First-principles data

Sn₂Nb₂O₅ [P1̄] by r²SCAN+rVV10 -> formation enthalpy -2.21 eV atom⁻¹
ZnSbSe [R3m] by r²SCAN+D4 -> formation enthalpy -0.19 eV atom⁻¹
Pt₂TeSe₄ [P31m] by r²SCAN+rVV10 -> formation enthalpy -0.36 eV atom⁻¹
PdRuMoO₆ [P1] by r²SCAN -> formation enthalpy -1.39 eV atom⁻¹
CaLa₃Mn₂TiNbO₁₂ [P2₁] by r²SCAN+U -> formation enthalpy -3.30 eV atom⁻¹
Ag₂IrGa [P4/nmm] by r²SCAN -> formation enthalpy -0.06 eV atom⁻¹
W2O5 [Cm] by r²SCAN+U -> formation enthalpy -1.97 eV atom⁻¹ [measured: W2O5 (phase not stated): formation enthalpy = -1419.2 kJ/mol]
Ba₂Ge₂Bi [P4/mbm] by r²SCAN -> formation enthalpy -0.69 eV atom⁻¹
MgGa₄O₂ [C2/m], ISPIN = 1 by r²SCAN -> formation enthalpy -1.11 eV atom⁻¹
V₃Cr₅Ag₂ [P4mm] by r²SCAN -> formation enthalpy 0.13 eV atom⁻¹
BaSrBr₄ [P2₁/m] by r²SCAN -> formation enthalpy -2.48 eV atom⁻¹
BaTa₅Ni₃ [C2/m] by r²SCAN -> formation enthalpy -0.21 eV atom⁻¹
Ca₂Cu₂Te₃ [R3̄m] by r²SCAN -> formation enthalpy -1.07 eV atom⁻¹
Mg3SnO [Pm-3m] by r²SCAN+rVV10 -> formation enthalpy -1.17 eV atom⁻¹
Mn3Ir4Ga [P-6m2] by r²SCAN -> formation enthalpy -0.36 eV atom⁻¹
CuIn3Te5 [P1] by r²SCAN+rVV10 -> formation enthalpy -0.38 eV atom⁻¹
NiPd₆InTe [C2/m] by r²SCAN -> formation enthalpy -0.32 eV atom⁻¹
Mn₂CrO₆ [P4₂/mnm] by r²SCAN+U -> formation enthalpy -1.90 eV atom⁻¹
Bi₂IrO₇ [Imma] by r²SCAN+rVV10 -> formation enthalpy -0.82 eV atom⁻¹
SrMo2O6 [P21/c] by r²SCAN -> formation enthalpy -2.43 eV atom⁻¹
HgNiO₃ [R3̄] by r²SCAN -> formation enthalpy -0.63 eV atom⁻¹
Cu(OH)Br [P21/c] by r²SCAN+rVV10 -> formation enthalpy -0.76 eV atom⁻¹
V₃W₅Cu₂ [P3̄] by r²SCAN -> formation enthalpy -0.04 eV atom⁻¹
Ba₃HfSe₅ [P4/ncc] by r²SCAN -> formation enthalpy -2.08 eV atom⁻¹
Mg3TaO5 [Cm] by r²SCAN -> formation enthalpy -2.90 eV atom⁻¹
cubic perovskite CsGeI₃ by r²SCAN -> formation enthalpy -0.92 eV atom⁻¹
NiFe₂Cl₆ [C2] by r²SCAN+U+rVV10 -> formation enthalpy -1.16 eV atom⁻¹
Cs4Cd5PdS8 [C2] by r²SCAN+rVV10 -> formation enthalpy -0.93 eV atom⁻¹
NaAgSiF₆ [P3̄1c] by r²SCAN -> formation enthalpy -2.89 eV atom⁻¹
NbSe [P-1], no spin by r²SCAN+rVV10 -> formation enthalpy -0.87 eV atom⁻¹
Cu₃RuS₈ [R3̄] by optB86b-vdW -> formation enthalpy -0.32 eV atom⁻¹
Na₂FeAlMo₂O₁₀ [P1̄] by r²SCAN+U -> formation enthalpy -2.14 eV atom⁻¹